{"compound": "Nb3Rh2Pt", "space_group": "P4/mmm, no. 123", "method": "OFR2", "computed energy gap [eV]": 0.00}
{"compound": "LiCa2NSe", "space_group": "P4/mmm, no. 123", "method": "PBEsol on HSE06 bands + spin-orbit coupling", "isotropic average of the electron mobility at T = 300 K [cm² V⁻¹ s⁻¹]": 91.17, "μ_n (⊥ c, T = 300 K) [cm² V⁻¹ s⁻¹]": 93.97, "mobility of electrons parallel to the c axis at T = 300 K [cm² V⁻¹ s⁻¹]": 85.58}
{"compound": "Ba2SrMn2O8", "space_group": "R-3m", "system": "+1.5% biaxial strain in the (0001) plane, other dimensions held", "method": "MACE-MPA-0 (machine-learned potential)", "remark": "without LO-TO splitting", "ω_max(Γ) [cm^-1]": 831}
{"compound": "B4CO4", "space_group": "I-4, no. 82", "method": "SevenNet-l3i5+D3(BJ) (machine-learned potential)", "remark": "without LO-TO splitting", "ω_max(Γ) [cm^-1]": 1093}
{"compound": "Ta3Nb5AlGaGe2", "space_group": "P1, no. 1", "method": "r2SCAN+SOC", "volume per atom [A^3/atom]": 17.0}
{"compound": "Mg3Sn2Se5", "space_group": "R-3m, no. 166", "system": "constrained to the Mg3Zn2Se5 lattice", "method": "HSE06", "computed energy gap [eV]": 0.21}
{"compound": "WMoSi", "space_group": "Pmmn, no. 59", "method": "HISS+SOC", "computed energy gap [eV]": 0.00}
{"compound": "TlHSnF6", "space_group": "P1, no. 1", "method": "HSE06", "computed smallest valence-to-conduction band gap at the same k-point [eV]": 5.566}
{"compound": "MgYZnGe2", "space_group": "P3m1, no. 156", "method": "r2SCAN", "volume per atom [A^3/atom]": 21.5}
{"compound": "In2AlGaSe4", "space_group": "Cm, no. 8", "method": "HSE06", "computed smallest valence-to-conduction band gap at the same k-point [eV]": 1.676}
{"compound": "V2H", "space_group": "C222, no. 21", "method": "SOGGA", "bulk modulus K [GPa]": 204, "measured": "VH0.5 (alloy): bulk modulus = 193.5 GPa (298 K, DAC XRD compression)"}
{"compound": "MgCdHg2Te4", "space_group": "Cm, no. 8", "method": "SCAN", "remark": "doubtful: it includes the strain energy of another functional's geometry", "ΔE_f [eV/atom]": -0.44}
{"compound": "RhPCl2", "space_group": "P3m1, no. 156", "method": "M08-HX", "computed energy gap [eV]": 5.56}
{"compound": "TaMo4", "space_group": "I4/mmm, no. 139", "method": "PBEsol", "ρ_ab (phonon-limited, 300 K) [micro-ohm cm]": 4.872, "e-ph resistivity at 300 K (I ∥ c) [micro-ohm cm]": 5.756, "dimensionless electron–phonon coupling λ_el-ph": 0.239, "electronic MFP λ_e (T = 300 K) [nm]": 20.10}
{"compound": "RbKO", "space_group": "F-43m, no. 216", "method": "LDA", "ΔE_f [eV/atom]": -1.23}
{"compound": "Sn2AlNbO6", "space_group": "Pmm2, no. 25", "system": "constrained to the Pb2AlNbO6 lattice", "method": "HSE06", "computed smallest valence-to-conduction band gap at the same k-point [eV]": 2.300}
{"compound": "Ge3SeTe2", "space_group": "P3m1, no. 156", "system": "(0001) in-plane biaxial strain of +2.4%, no out-of-plane cell relaxation", "method": "LDA", "softest optical mode frequency at q = 0 (negative if unstable) [cm^-1]": 55.12}
{"compound": "Sr2TlTaO6", "space_group": "Fm-3m, no. 225", "method": "PBEsol", "volume per atom [A^3/atom]": 14.3}
{"compound": "Mg2ZnCu3", "space_group": "R-3m", "method": "HSE06", "electronic DOS in a window of about ±0.2 eV centered on the Fermi energy [states/eV per atom]": 0.338}
{"compound": "CsLuO2", "space_group": "P63/mmc", "method": "HSE06", "softest optical mode frequency at q = 0 (negative if unstable) [cm^-1]": 33.55}
{"compound": "CuAuMg6Zn4", "space_group": "Imm2", "method": "r2SCAN", "ΔE_f [eV/atom]": -0.14}
{"compound": "YNiCdSi2", "space_group": "I-4m2, no. 119", "method": "HSE06", "computed energy gap [eV]": 0.00}
{"compound": "ZrGa2", "space_group": "P6/mmm, no. 191", "system": "under +4.5% shear between [0001] and [11-20]", "method": "MACE-MPA-0 (machine-learned potential)", "energy relative to the unstrained structure [meV/atom]": 11.71, "stress in shear [GPa]": 4.729}
{"compound": "L12 Fe3Pt", "space_group": "Pm-3m, no. 221", "system": "(110) plane strained biaxially by +2.4%", "method": "HSE06", "computed energy gap [eV]": 0.00}
{"compound": "Ca2Au2AsP", "space_group": "P3m1, no. 156", "method": "SG4", "computed energy gap [eV]": 0.00}
{"compound": "Ti4CoAg", "space_group": "P4/mmm, no. 123", "method": "r2SCAN+rVV10", "electronic DOS in a window of about ±0.2 eV centered on the Fermi energy [states/eV per atom]": 0.571, "spin polarization around the Fermi energy [%]": 6.93, "largest atomic spin magnetic moment [Bohr magnetons]": 1.159}
{"compound": "CdLa2SiO6", "space_group": "R-3, no. 148", "method": "HSE06", "computed smallest valence-to-conduction band gap at the same k-point [eV]": 5.840}
{"compound": "CaScPt2Ga2", "space_group": "P-3m1, no. 164", "method": "SCAN+rVV10", "ΔE_f [eV/atom]": -1.18}
{"compound": "VCo3Zn2", "space_group": "P4/mmm, no. 123", "method": "PBEsol", "ΔE_f [eV/atom]": -0.13}
{"compound": "W2MoCr", "space_group": "Fm-3m", "method": "AM05", "electronic DOS in a window of about ±0.2 eV centered on the Fermi energy [states/eV per atom]": 0.497, "average electron speed at the Fermi level [10⁵ m/s]": 4.093}
{"compound": "GaAl2Sb3", "space_group": "I-4m2, no. 119", "method": "PBEsol", "computed smallest valence-to-conduction band gap at the same k-point [eV]": 0.682}
{"compound": "SrMgCuZn", "space_group": "R3m", "method": "r2SCAN+SOC", "volume per atom [A^3/atom]": 24.2}